DFT results

| Crystal | Symmetry | Functional | Density of states within about 0.4 eV of the Fermi energy [states/eV per atom] |
|---|---|---|---|
| Co2AlSi2 | P-3m1 | r2SCAN+SOC | 0.318 |